DFT results

1. CoPtO2 delafossite: PBE+U mean atomic volume 10.5 Å3/atom
2. Zr2As2S (space group P-3m1): PBE (remark: doubtful: the gap is so narrow that the bands may be inverted) electron effective mass 0.40 m_0
3. TiS (space group P-6m2): PET-OMAD-S (machine-learned potential) Hill shear modulus 109.8 GPa, E_VRH 262.1 GPa, stiffness matrix element C11 240.3 GPa, stiffness matrix element C12 66.08 GPa, stiffness matrix element C13 88.24 GPa, stiffness matrix element C33 338.8 GPa
4. Cu, -1.5% equibiaxial strain in (001): r2SCAN resistivity ρ at 300 K 1.7 μΩ·cm; vs experiment: unstrained Cu (Fm-3m): resistivity 1.67 μΩ cm (pure copper)
5. cubic Laves phase Ir2Sr, +1.5% equibiaxial strain in (001): PBEsol electronic DOS in a window of about ±0.2 eV centered on the Fermi energy 1.042 states/eV per atom, polarization-averaged intraband plasma energy 3.357 eV, Drude plasma frequency for light polarized in the basal plane 3.256 eV, c-axis unscreened plasma energy 3.550 eV, directionally averaged resistivity–mean free path product 13.41 10⁻¹⁶ Ω m², ρλ perpendicular to the c-axis 14.59 10⁻¹⁶ Ω m²
6. rock-salt LaAs (space group Fm-3m): PET-OMAD-S (machine-learned potential) Hill shear modulus 17.24 GPa, E_VRH 48.19 GPa, stiffness matrix element C11 160.6 GPa, stiffness matrix element C12 37.47 GPa, stiffness matrix element C44 4.50 GPa, maximum phonon frequency at Γ (simulation cell) 122.5 1/cm
7. Pb3YS4 (space group Pm-3m): PET-OMAD-S (machine-learned potential) Hill shear modulus 20.88 GPa, E_VRH 56.34 GPa, maximum phonon frequency at Γ (simulation cell) 172.6 1/cm, alloy formation enthalpy from the Fm-3m parent compounds YS and PbS 68.94 meV/atom, ν_VRH 0.349, polycrystalline longitudinal elastic wave velocity v_l 3.553 km s⁻¹
8. cubic WMgPb2O6, cell parameters taken from Ba2MgWO6: PBEsol0 calculated lowest direct band-gap energy E_dir 4.531 eV